First-principles data

Within PBE0-D3(BJ)/SMD//B3LYP-D4, the aqueous etch step in which water breaks the Si-O bond of Si(OH)<sub>3</sub>-OGe(OH)<sub>3</sub> (cluster model for SiGe oxide) (associative pathway in pure water, 3 extra explicit H2O) (remark: this method missed its lab check) is found to have a Gibbs energy of the reactant complex relative to the separated reactants (25 °C) of -3.8 kJ/mol, a Gibbs energy of the first intermediate relative to the separated reactants (adduct, 25 °C) of 53.2 kJ/mol, a Gibbs energy of the second transition state relative to the separated reactants (2 H transfers, 25 °C) of 71.3 kJ/mol, a Gibbs energy of the second intermediate relative to the separated reactants (adduct, 25 °C) of 66.9 kJ/mol, a Gibbs energy of the third intermediate relative to the separated reactants (adduct, 25 °C) of 63.0 kJ/mol and a Gibbs energy of the product complex relative to the separated reactants (25 °C) of 6.9 kJ/mol.
the gas-phase dissociative ionization e⁻ + NiO2 → NiO⁺ + O + 2 e⁻ was studied in PBE0-D3(BJ)//ωB97X-D3(BJ) (remark: not checked against measurements; a ground state's spin is unsure), where its thermochemical threshold energy at 0 K equals 12.16 eV.
the dissociation of adsorbed CH<sub>3</sub>NCH<sub>2</sub>CHN(CH<sub>2</sub>)CH<sub>3</sub> into adsorbed CH<sub>3</sub>N(CH<sub>2</sub>)CHCHNCH<sub>3</sub> and H on the Co/Si-terminated CoSi(100) surface was studied in r2SCAN+rVV10//rev-vdW-DF2 (remark: the same calculation in rev-vdW-DF2 missed its lab check; the slab's lower magnetic state isn't used), where its activation barrier from the adsorbed reactant equals 1.14 eV.
Within detailed balance with unit sticking on optB88-vdW//rev-vdW-DF2, SiH<sub>3</sub>OCH<sub>3</sub> adsorbed on the Si-terminated NbSi<sub>2</sub>(10-12) surface (remark: the same calculation in rev-vdW-DF2 missed its lab check on binding energies; some starts fell apart, so it may be short-lived) is found to have a log10 of the desorption rate constant in s⁻¹ (200 °C) of 7.9, a log10 of the desorption rate constant in s⁻¹ (300 °C) of 9.7 and a log10 of the desorption rate constant in s⁻¹ (400 °C) of 10.9.
an Y_Zr + V_O complex at the (010)-plane 180° domain wall in Pca2₁ orthorhombic ZrO<sub>2</sub> (Pbca-type DW (tetragonal-mode reversal, no polar-layer shift), charge state +1, complex at (0, 0, 0) and (-0.25, -0.25, -0.25) of the nonpolar parent, 3-coordinate O site, 54 Å² of DW per complex) was studied in r2SCAN+rVV10, where its shortest bond of Y (at its best place at the wall) equals 2.23 Å, its Bader charge of Y (at its best place at the wall) equals 2.27 e, its shortest bond of Y (in its preferred domain) equals 2.24 Å and its Bader charge of Y (in its preferred domain) equals 2.27 e.
the aqueous cleavage of the Sn-O bond of Sn(OH)3-OSn(OH)3 (a cluster model of SnO2) by HO2⁻ (keeping its O-O bond) (3 further explicit waters, etchant at 1 mol/L, a path on which the metal first binds the new group) was studied in r2SCAN-D4/SMD//B3LYP-D4 (remark: this method missed its lab check; includes the metal's uptake of water; the metal may hold too few waters; forms with a further bridge, which can be much lower, were left out), where its Gibbs energy of the reactant complex relative to the separated reactants (25 °C) equals -113.1 kJ/mol, its Gibbs energy of the first transition state relative to the separated reactants (Sn-O forms, 25 °C) equals -111.1 kJ/mol, its Gibbs energy of the first intermediate relative to the separated reactants (with the bond whole and a new group other than water on the metal, 25 °C) equals -126.8 kJ/mol, its Gibbs energy of the second transition state relative to the separated reactants (2 H transfers, 25 °C) equals -117.2 kJ/mol, its Gibbs energy of the second intermediate relative to the separated reactants (with the bond whole and a new group other than water on the metal, 25 °C) equals -135.0 kJ/mol and its Gibbs energy of the third transition state relative to the separated reactants (Sn-O breaks, 25 °C) equals -95.2 kJ/mol.
Within scalar-relativistic Hartree-Fock, an isolated system of one neutral tellurium atom and one neutral xenon atom (lowest-lying state found, measured from the free-atom dissociation limit) (remark: not checked against measurements) is found to have an interaction energy (1.4 Å apart) of 78.81 eV, an interaction energy (1.5 Å apart) of 56.22 eV, an interaction energy (1.6 Å apart) of 40.05 eV, an interaction energy (1.8 Å apart) of 20.21 eV, an interaction energy (2 Å apart) of 10.27 eV and an interaction energy (2.2 Å apart) of 5.457 eV.
Within r²SCAN, Cl interstitial in amorphous In-Ga-O (In:Ga = 1:5) (charge -1, as a chloride ion, with Cl bonded to In at 2.54 Å, Ga at 2.66 Å) (remark: a learned potential made the glass) is found to have a highest harmonic wavenumber of the defect's atoms, with the host held of 267 cm-1 and a Bader charge of that Cl of -0.69 e.
a shorted capacitor of tetragonal (P4mm) PbTiO3 (001) between RuO2-ended SrRuO3(001) electrodes (17 cation planes thick, ending in PbO, at -2% biaxial strain, cubic perovskite SrRuO3 strained to fit the film, abrupt single-domain model, planes counted from the interface that the polarization points away from) was studied in r2SCAN+rVV10 (remark: not checked against measurements), where its out-of-plane polar cation-anion offset in cation plane 1 equals 0.47 Å, its out-of-plane polar cation-anion offset in cation plane 2 equals 0.38 Å, its out-of-plane polar cation-anion offset in cation plane 3 equals 0.49 Å, its out-of-plane polar cation-anion offset in cation plane 4 equals 0.38 Å, its out-of-plane polar cation-anion offset in cation plane 5 equals 0.49 Å and its out-of-plane polar cation-anion offset in cation plane 6 equals 0.38 Å.
Within ωB97X-D3(BJ), gaseous ScH(OMe)2⁺ (doublet, cation of: hydridodimethoxoscandium) is found to have a Hirshfeld charge on the Sc atom of 1.07 e, a Hirshfeld charge on the lone H on the central Sc of 0.17 e, a Hirshfeld charge on each methoxo ligand of -0.12 e, a Hirshfeld spin population on the Sc atom of 0.18, a Hirshfeld spin population on the lone H on the central Sc of 0.82 and a Hirshfeld spin population on each methoxo ligand of 0.
the dipolar dissociation (DD) channel e⁻ + SiHF<sub>2</sub> → H⁻ + [SiF<sub>2</sub>]⁺ + e⁻ (gas phase) was studied in CCSD(T)//ωB97X-D3(BJ) (remark: not checked against measurements), where its thermochemical threshold energy at 0 K equals 11.77 eV.
Within RPBE//rev-vdW-DF2, the elementary step Zn(C<sub>2</sub>H<sub>5</sub>)F* + * → Zn(C<sub>2</sub>H<sub>5</sub>)* + F* on Rh(111) is found to have an activation barrier from the adsorbed reactant of 0.14 eV and an energy of the transition state relative to the gas-phase reactant of -0.18 eV.
Within RPBE//rev-vdW-DF2, the reaction Ru(C6H6)(chd)* → Ru(C6H6)* + chd* on Ru(0001) precovered with 7.5 NH per nm² (1.59 nm² cell, chd: 1,3-cyclohexadiene) (remark: DFT didn't follow the whole path) is found to have an energy of the transition state relative to the gas-phase reactant of 3.11 eV.
a free-standing rock-salt (Fm-3m) MgO(210) slab with 14 cation layers (clean slab) was studied in r2SCAN+rVV10 (remark: not checked against measurements), where its spacing between cation layers 1 and 2 (counted from the surface, mean of both faces) equals 0.956 Å, its spacing between cation layers 2 and 3 (counted from the surface, mean of both faces) equals 0.731 Å, its spacing between cation layers 3 and 4 (counted from the surface, mean of both faces) equals 1.083 Å, its spacing between cation layers 4 and 5 (counted from the surface, mean of both faces) equals 0.908 Å, its spacing between cation layers 5 and 6 (counted from the surface, mean of both faces) equals 0.931 Å and its spacing between cation layers 6 and 7 (counted from the surface, mean of both faces) equals 0.940 Å.
Within r²SCAN, an In atom (bonded to 5 O; 3.92 Å from the defect) at an O vacancy holding one H (charge +1; as H on metal; the missing O was bonded to 3 In and 1 Zn; nearest metals In at 1.8 Å, In at 2.5 Å, In at 2.8 Å, In at 2.9 Å and Zn at 3.0 Å) in amorphous InGaZnO4 of low density (5.53 g/cm³) (remark: such values missed their lab check, which had only other elements; a learned potential made the glass) is found to have a quadrupole coupling C_Q of ¹¹⁵In of 181 MHz and a field-gradient asymmetry η of 0.47.
The reaction [C5H9O2]* + Ru(EtCp)2 → EtCp* + [C5H9O2]Ru(EtCp) (Ru(EtCp)2 = bis(ethylcyclopentadienyl)ruthenium) at a full inhibitor layer of pivalic acid (bound by tBuCOOH + NH2* → C5H9O2* + NH3; 3.4 per nm²) on amorphous Si3N4 with 4.3 NH2 and 4.3 NH per nm² (1.16 nm² cell, gas at 10 Pa) was studied in transition-state theory on rev-vdW-DF2//r2SCAN+rVV10 (remark: not checked against measurements; from a constrained structure, not a true saddle; its edge-sharing tetrahedra may be unusually reactive; one patch of a glass that a learned potential made; other bonds change too; the final products' energy is unknown; the slab has a lower form; with estimated vibrations), where its log10 of the net rate per site in s⁻¹, ignoring competing reactions (150 °C) equals -104.0, its log10 of the net rate per site in s⁻¹, ignoring competing reactions (250 °C) equals -84.4 and its log10 of the net rate per site in s⁻¹, ignoring competing reactions (350 °C) equals -71.1.